Within HSE06 ΔSCF on r2SCAN geometries, an O atom (neighbours Zn at 1.84 Å (which has 4 O), Zn at 1.84 Å (4 O), In at 2.11 Å (4 O); H at 2.26 Å; 2.26 Å from the defect) at an O vacancy holding one H (charge -1; as H on metal; the missing O was bonded to 1 In and 3 Zn; nearest metals In at 1.4 Å, Zn at 1.8 Å, Zn at 2.1 Å, Zn at 2.7 Å and Zn at 3.3 Å) in amorphous In-Zn oxide (In:Zn = 1:3) (remark: not checked against measurements; a learned potential made the glass; it may ionize in a larger cell; metals trap two of the electrons, and in HSE06 such forms are almost never as stable as charge +1; without the cell's charged background, about 0.2 eV higher per unit of positive charge) is found to have an O 1s BE shift vs. mean O BE of the defect-free film of -1.26 eV.
An O atom (in Cl3HHfInO2; bonded to H and In; accepting an H bond from O) of the adsorbed product of the step In-O-H* + HfCl4 → In-O-HfCl3* + HCl (earlier: InMe3 binds at O-H and loses Me as CH4, then H2O replaces the grafted group's Me with OH, releasing CH4 (twice)) on α-cristobalite SiO2 (101) with silanol number αOH = 4.9 nm⁻² (single silanols) (coverage 0.61 × 10¹⁴ cm⁻²) was studied in PBEsol ΔSCF on r2SCAN+rVV10 geometries (remark: not checked against measurements; the product may have lower forms), where its O 1s CLS relative to O coordinated to 2 H in an isolated H2O molecule equals -2.11 eV.
Within HSE06 ΔSCF on r2SCAN geometries, an O atom (of a hydroxyl; neighbours Zn at 2.03 Å (which has 4 O), In at 2.21 Å (5 O), In at 2.38 Å (7 O); H at 0.969 Å; 0.97 Å from the defect) at an O vacancy holding two H (charge +2; as one H on metal and a hydroxyl; the missing O was bonded to 3 In and 1 Zn; nearest metals Zn at 1.8 Å, In at 2.1 Å, In at 2.4 Å, In at 2.4 Å and Ga at 3.8 Å) in amorphous mixed oxide of indium, gallium and zinc in the atomic proportions 2:1:1 (remark: a learned potential made the glass; without the cell's charged background, about 0.2 eV higher per unit of positive charge) is found to have an O 1s BE shift vs. mean O BE of the defect-free film of 1.84 eV.
An O atom (neighbours Zn at 1.95 Å (which has 4 O), In at 2.11 Å (5 O), In at 2.15 Å (6 O), In at 2.20 Å (6 O); 2.27 Å from the defect) at an O vacancy holding one H (charge +1; as H on metal; the missing O was bonded to 1 In and 3 Zn; nearest metals Zn at 2.0 Å, Zn at 2.1 Å, Zn at 2.4 Å, In at 2.5 Å and In at 3.0 Å) in amorphous In-Ga-Zn oxide (In:Ga:Zn = 3:1:1) was studied in HSE06 ΔSCF on r2SCAN geometries (remark: not checked against measurements; a learned potential made the glass; without the cell's charged background, about 0.2 eV higher per unit of positive charge), where its O 1s BE shift vs. mean O BE of the defect-free film equals 0.44 eV.
Within HSE06 ΔSCF on r2SCAN geometries, an O atom (neighbours Zn at 1.90 Å (which has 4 O), Zn at 1.91 Å (4 O), Zn at 1.93 Å (4 O); 2.64 Å from the defect) at interstitial H (charge -1; as H on metal; nearest metals Zn at 1.6 Å, Zn at 1.7 Å, Zn at 2.2 Å, Zn at 2.8 Å and Zn at 3.2 Å) in amorphous Ga-Zn-O with Ga:Zn = 1:5 (remark: not checked against measurements; a learned potential made the glass; usually not the lowest form at this charge; includes a lasting rearrangement of the glass; without the cell's charged background, about 0.2 eV higher per unit of positive charge) is found to have an O 1s BE shift vs. mean O BE of the defect-free film of -0.96 eV.
Within r2SCAN ΔSCF on r2SCAN+rVV10 geometries, an O atom (bonded to N, and to Mo of the surface) of intact adsorbed N2O on pristine Mo(110) (coverage 0.89 × 10¹⁴ cm⁻²) (remark: not checked against measurements; at best metastable, as a reacted form is lower) is found to have an O 1s core-electron binding energy shift (ΔCEBE) relative to O bound to N in an isolated N2O molecule once the adsorbate-free substrate's work function is added of -6.53 eV, an initial-state part of BE(O 1s) + Φ(adsorbate-free surface) − BE(1s of N-bonded O in N2O gas) of -1.21 eV and a final-state term of ΔBE(O 1s) vs. O bonded to N in gas-phase N2O, after adding the work function Φ of the adsorbate-free surface of -5.32 eV.
Within HSE06 ΔSCF on r2SCAN geometries, a H–vacancy defect pair (H_{i}–Vac_{Ge}) in α-quartz germanium oxide (charge -1, atom: O with 1 H at 1.02 Å and 1 Ge at 1.72 Å, 1.0 Å from the defect) (remark: such values missed their lab check) is found to have a binding-energy shift of the O 1s photoemission peak from its position in the defect-free material of -1.44 eV.
A substitutional Hf impurity at the Zn site in zinc(II) oxide (charge +2, atom: O with 1 Hf at 1.97 Å and 3 Zn at 2.08 Å, 2.0 Å from the defect) was studied in PBEsol ΔSCF on r2SCAN geometries (remark: such values missed their lab check), where its binding-energy shift of the O 1s photoemission peak from its position in the defect-free material equals 1.48 eV.
Within r2SCAN ΔSCF, an O atom (neighbours Ga at 1.84 Å (which has 4 O), Zn at 1.92 Å (2 O), Zn at 2.08 Å (5 O), Zn at 2.18 Å (4 O); 3.16 Å from the defect) at an O vacancy holding two H (charge 0; as two H on metals; the missing O was bonded to 1 In and 2 Zn; nearest metals Zn at 2.2 Å, In at 2.2 Å, Zn at 2.4 Å, In at 2.9 Å and Zn at 3.2 Å) in amorphous mixed oxide of indium, gallium and zinc in the atomic proportions 2:1:3 (remark: not checked against measurements; a learned potential made the glass) is found to have an O 1s BE shift vs. mean O BE of the defect-free film of 0.41 eV.
Within PBEsol ΔSCF on r2SCAN+rVV10 geometries, an O atom (in CHO2; bonded to H and C) of reacted HCOOH (split into CHO2 (on Ru) and H (on Ru)) on pristine Ru(0001) (coverage 0.99 × 10¹⁴ cm⁻²) (remark: not checked against measurements; other products may be lower) is found to have an O 1s CLS with the bare substrate's work function added, vs. gaseous HCOOH (O site bonded to H and C) of -2.40 eV.
Within PBEsol ΔSCF on r2SCAN+rVV10 geometries, an O atom (bonded to C and Si) of intact adsorbed Si(OEt)4 on bare CoSi2(111), ending in a Si-Co-Si trilayer (coverage 0.91 per nm²) (remark: not checked against measurements; the hole is probably overscreened in this small cell) is found to have a core-level O 1s binding-energy shift (relative to O bonded to C and Si in gaseous Si(OEt)4, after adding the adsorbate-free surface's work function) of 0.06 eV.
An O atom (bonded to 2 Si at 1.61 to 1.62 Å with an angle of 165°; 2.9 Å from the defect's centre; 2.5 Å into the amorphous SiO2 from the interface at the Si face (0001) of 4H-SiC) at a Si dangling bond (backed by three C) with added F (charge 0; 0.1 Å into the 4H-SiC from the interface at the Si face (0001) of 4H-SiC) in a stack of SiO2 on the polar faces of 4H-SiC was studied in r2SCAN ΔSCF on HSE06 geometries (remark: atoms' shifts narrowly missed their lab check; one small model of the interface), where its O 1s core-level shift with respect to the mean binding energy in the interior of a-SiO2 without the defect equals -0.31 eV.
An O atom (bonded to 4 Al at 1.78 to 1.95 Å; 3.3 Å into the amorphous Al2O3 from the electrode's outer plane) in a stack of W(110)/amorphous Al2O3/W(110) with an excess of 6.2 O atoms nm⁻² was studied in PBEsol ΔSCF on r2SCAN geometries (remark: atoms' shifts narrowly missed their lab check; one small model of the interface; the stack has a lower, rebuilt form; the shift's zero is unsure by a few tenths of an eV), where its O 1s core-level shift with respect to the mean binding energy in a-Al2O3 3–5.5 Å from the metal equals 0.38 eV, its initial-state contribution to the O 1s core-level shift relative to the mean line in the amorphous Al2O3 at 3 to 5.5 Å from the metal equals 0.62 eV and its O 1s binding-energy shift due to final-state effects (reference: average line in amorphous Al2O3, 3 to 5.5 Å from the metal) equals -0.24 eV.
Within PBEsol ΔSCF on r2SCAN+rVV10 geometries, an O atom (in C5H9O2; bonded to H and C; donating an H bond to O) of reacted acetylacetone (enol) (turned into C5H9O2 (with H from the slab, on Si)) on H-terminated Si(110) (one H per top-layer Si atom) (coverage 0.80 × 10¹⁴ cm⁻²) (remark: not checked against measurements; other products may be lower) is found to have a core-level O 1s binding-energy shift (relative to O bonded to H and C in gaseous Hacac) of -0.98 eV.
Within HSE06 ΔSCF on r2SCAN geometries, an O atom (neighbours Ga at 1.82 Å (which has 4 O), Zn at 2.07 Å (5 O), In at 2.10 Å (6 O); 2.65 Å from the defect) at interstitial H (charge -1; as H on metal; nearest metals In at 1.7 Å, In at 2.1 Å, In at 3.1 Å, Ga at 3.2 Å and Ga at 3.4 Å) in amorphous In-Ga-Zn oxide (In:Ga:Zn = 4:1:1) (remark: not checked against measurements; a learned potential made the glass; usually not the lowest form at this charge; without the cell's charged background, about 0.2 eV higher per unit of positive charge) is found to have an O 1s BE shift vs. mean O BE of the defect-free film of -0.21 eV.
An O atom (in CHO2; bonded to C, and to Al of the surface; one of 2 alike) of reacted HCOOH (split into CHO2 (on Al) and H (on N)) on bare AlN(10-10) (coverage 1.08 per nm²) was studied in PBEsol ΔSCF on r2SCAN+rVV10 geometries (remark: not checked against measurements; other products may be lower; less sure, as electrons probably drifted into a level that the hole pulls down), where its O 1s core-electron binding energy shift (ΔCEBE) relative to O bound to C in an isolated HCOOH molecule equals -0.86 eV.